At the DFT-PBEsol level, Sr2ScReO6 (space group Fm-3m) shows a lattice parameter along the a axis of 7.972 angstrom, a calculated density of 6.587 g/cm^3, a mean nearest-neighbour distance of 2.122 angstrom and a mean Sr–neighbor distance (12 nearest neighbors) of 2.819 angstrom.

According to PW91+SOC, TaWSiGe (space group Pmm2) ((1,1) superlattice) has a D(E) averaged from about 0.4 eV below to about 0.4 eV above EF of 0.466 states/eV per atom.